At the DFT (PBEsol) level, AgInSeSO8 [Cm] shows an incompressibility of 36 GPa.
According to rVV10, the neutral Al_Ti defect in monoclinic Al₂TiCl₈ [C2/c] (vs. pure elements, 44 atoms/cell) has a formation enthalpy of 1.54 eV.